First-principles data

According to DFT-r2SCAN, O_i defect in amorphous In-Ga oxide, cation ratio In:Ga = 3:1 (site with a peroxide configuration at q = 0, O–Ga and O–In bonds of 1.96 and 2.20 Å on one O and 1.88 and 2.56 Å on the other, respectively, E_F at the CBM, referenced to ½O2) (remark: a learned potential made the glass; not checked against measurements, and a related check on crystals missed; a single hole may be bound too weakly; one site in one model) has a formation energy (charge -1) of 0.37 eV.
At the rev-vdW-DF2 level, CH3CH2CH2C on Ru(10-11) (remark: this method missed its lab check) shows a formation energy (against CH4(g) and H2(g)) of 1.49 eV.